| Crystal | Symmetry | Case | Functional | Result |
|---|---|---|---|---|
| LaScNiP2 | P63mc | neutral La vacancy, 30-atom cell | MS0 | density of states N(E) averaged over approximately EF ± 0.4 eV 0.386 states/eV per atom |
| Pd2CuIn | I4/mmm | - | HSE | calculated bandgap 0.00 eV |